{"compound": "SiH2I2/Si-terminated Mo3Si(110) with an Cl precoverage of 8.9 nm⁻²", "system": "periodic surface cell of 1.35 square nanometres", "method": "rev-vdW-DF2", "remark": "this method missed its lab check on clean surfaces; it may split as it lands", "binding energy to the surface (negative if bound) [eV]": -0.40}
{"compound": "CH3/NbSi2(10-12) (Si-terminated, Si precoverage 11.7 nm⁻²)", "system": "periodic surface cell of 1.53 square nanometres", "method": "rev-vdW-DF2", "remark": "this method missed its lab check on clean surfaces; the layer has a lower arrangement that the search missed", "binding energy to the surface (negative if bound) [eV]": -2.87, "change in adsorbate binding energy from the clean surface (positive = weakened, negative = strengthened) [eV]": -0.32}
{"compound": "hexafluorobutadiene adsorbed on bare monoclinic HfO2(001)", "system": "undissociated, 0.95 molecules/nm²", "method": "rev-vdW-DF2//r²SCAN+rVV10", "remark": "not checked against measurements; the surface is metastable, as it has a lower form; at best metastable, as a reacted form is lower in r2SCAN+rVV10; a bond of the surface opens", "ΔE_ads (negative means binding) [eV]": -1.82}
{"compound": "CH3 adsorbed on Si-terminated tetragonal MoSi2(112) precovered with 5.6 I per nm²", "system": "1.24 nm² cell", "method": "rev-vdW-DF2", "remark": "this method missed its lab check on clean surfaces; the surface itself rearranges; the search may have missed a lower arrangement of the layer", "binding energy to the surface (negative if bound) [eV]": -2.07, "change in adsorbate binding energy from the clean surface (positive = weakened, negative = strengthened) [eV]": 0.77}